| compound | case | method | remark | result |
|---|---|---|---|---|
| amorphous Ga-Zn oxide (Ga:Zn = 5:1) | Ga atom (neighbours O at 1.83, 1.86, 1.90 and 1.93 Å; nearest metal Ga at 2.95 Å; 3.47 Å from the defect) at interstitial H (charge +1; as a hydroxyl; nearest metals Ga at 2.4 Å, Ga at 2.5 Å, Ga at 2.9 Å, Ga at 3.1 Å and Zn at 3.3 Å) | HSE06 on r2SCAN geometries | such values missed their lab check; a learned potential made the glass | quadrupole coupling C_Q of ⁷¹Ga -33.2 MHz; field-gradient asymmetry η 0.85 |
| a-InGaO (In:Ga = 1:5) | Ga atom (bonded to 5 O; 2.39 Å from the defect) at interstitial H (charge +1; as a hydroxyl; nearest metals Ga at 2.4 Å, Ga at 2.5 Å, Ga at 2.9 Å, In at 3.0 Å and Ga at 3.1 Å) | LAK on r2SCAN geometries | such values missed their lab check; a learned potential made the glass; includes a lasting rearrangement of the glass | quadrupole coupling C_Q of ⁷¹Ga -21.3 MHz |
| amorphous mixed oxide of indium, gallium and zinc in the atomic proportions 1:2:1 | Ga atom (bonded to 4 O; 3.28 Å from the defect) at interstitial H (charge +1; as a hydroxyl; nearest metals Ga at 2.3 Å, Ga at 2.4 Å, In at 2.8 Å, Ga at 2.9 Å and In at 3.0 Å) | HSE06 on r2SCAN geometries | such values missed their lab check; a learned potential made the glass; includes a lasting rearrangement of the glass | quadrupole coupling C_Q of ⁷¹Ga 25.9 MHz |
| amorphous mixed oxide of indium, gallium and zinc in the atomic proportions 2:3:1 | Ga atom (bonded to 5 O; to 4 O without the defect; 3.69 Å from the defect) at an O vacancy with one H 2.9 Å away (charge -1; as H on metal; the missing O was bonded to 2 In and 2 Ga; the metals nearest to the vacant site are Zn at 0.9 Å, In at 2.2 Å, In at 2.4 Å, Ga at 2.6 Å and Zn at 3.4 Å) | LAK on r2SCAN geometries | such values missed their lab check; a learned potential made the glass; metals trap two of the electrons, and in HSE06 such forms are almost never as stable as charge +1 | quadrupole coupling C_Q of ⁷¹Ga -25.3 MHz |
| amorphous Ga2O3 | Ga atom (bonded to 4 O; 3.05 Å from the defect) at an O vacancy holding one H (charge +1; as H on metal; the missing O was bonded to 3 Ga; nearest metals Ga at 1.9 Å, Ga at 2.1 Å, Ga at 2.1 Å, Ga at 3.0 Å and Ga at 3.2 Å) | LAK on r2SCAN geometries | such values missed their lab check; a learned potential made the glass | quadrupole coupling C_Q of ⁷¹Ga -22.1 MHz |
| a-GaZnO (Ga:Zn = 2:1) | Ga atom (bonded to 4 O; 3.59 Å from the defect) at an O vacancy holding one H (charge +1; as H on metal; the missing O was bonded to 2 Ga and 1 Zn; nearest metals Ga at 1.6 Å, Zn at 2.4 Å, Ga at 2.4 Å, Ga at 3.1 Å and Ga at 3.1 Å) | HSE06 on r2SCAN geometries | such values missed their lab check; a learned potential made the glass | quadrupole coupling C_Q of ⁷¹Ga 11.1 MHz |
| amorphous mixed oxide of indium, gallium and zinc in the atomic proportions 1:4:1 | Ga atom (bonded to 5 O; 2.42 Å from the defect) at interstitial H (charge +1; as a hydroxyl; nearest metals Ga at 2.4 Å, Ga at 2.4 Å, Ga at 2.8 Å, Zn at 2.9 Å and Ga at 3.0 Å) | HSE06 on r2SCAN geometries | such values missed their lab check; a learned potential made the glass | quadrupole coupling C_Q of ⁷¹Ga -18.0 MHz |
| amorphous In-Ga-Zn oxide (In:Ga:Zn = 3:2:1) | Ga atom (bonded to 4 O; 3.39 Å from the defect) at an O vacancy holding one H (charge +1; as H on metal; the missing O was bonded to 1 Ga and 3 Zn; nearest metals Ga at 1.8 Å, Zn at 2.1 Å, Zn at 2.4 Å, Zn at 2.5 Å and In at 3.2 Å) | HSE06 on r2SCAN geometries | such values missed their lab check; a learned potential made the glass | quadrupole coupling C_Q of ⁷¹Ga 22.8 MHz |
| amorphous Ga-Zn oxide (Ga:Zn = 1:1) | Ga atom (bonded to 4 O at 1.83 to 1.92 Å) (the higher in coupling of 2 such), defect-free, quenched sample 5 | HSE06 on r2SCAN geometries | such values missed their lab check; a learned potential made the glass | quadrupole coupling C_Q of ⁷¹Ga 25.0 MHz |